Computed values

Calculations on water-induced Si–O bond scission in aqueous SiF3-OSiF3 (a molecular model of SiO2) (associative route in pure H₂O, 3 explicit waters in addition to the reactants) with r²SCAN-D4/SMD//B3LYP-D4 (remark: this method missed its lab check; in ωB97M-V/SMD it lies below a neighboring minimum, so is no barrier from that side) yield a relative Gibbs energy of TS2 (hydrogen transfer, 25 °C, separated reactants as zero) of -17.9 kJ/mol.